| compound | space group | theory | remark | result |
|---|---|---|---|---|
| AsS₃ | I2₁3 | G0W0 from r2SCAN (with r2SCAN's spin-orbit coupling added) | - | calculated minimum direct band gap (G0W0+SOC) 3.51 eV; calculated difference between the direct and fundamental band gaps (G0W0+SOC) 0.03 eV |
| La₃AsSe₃ | R3c | a search for surface states (r2SCAN+rVV10) | may differ on a face or cut of like energy | calculated total extent of surface states into the band gap 0.00 eV; calculated energy by which filled surface states extend into the bandgap 0.00 eV; calculated intrusion of empty surface bands into the bulk gap 0.00 eV |